formula	space group	theory	electronic heat capacity coefficient γel [mJ/(mol K²)]
Pd5B	P21/c	PBEsol with the coupling to phonons	4.98
intermetallic TiCd₂	P6/mmm, hexagonal	PBEsol with the coupling to phonons	11.82